First-principles data

Formula, Symmetry, Method, Remark, Highest Γ-point phonon frequency [cm-1]
O3-NaCrO2, R-3m, r2SCAN+U, without LO-TO splitting, 571
Al2AuAgO4, P-6m2, DFT (r2SCAN), without LO-TO splitting, 801
MnPS4, C2/m, r2SCAN+rVV10, without LO-TO splitting, 464
GaIn2F8, C2/m, DFT (r2SCAN), has imaginary modes; without LO-TO splitting, 564
SrRhP2O8, C2/m, DFT (r2SCAN), has imaginary modes; without LO-TO splitting, 1167
SnAgGeO5, C2/c, DFT (r2SCAN), has imaginary modes; without LO-TO splitting, 837
AlZnBS4, I-4, DFT (r2SCAN), without LO-TO splitting, 649
Ga5As2PS3, Pmm2, DFT (r2SCAN), without LO-TO splitting, 416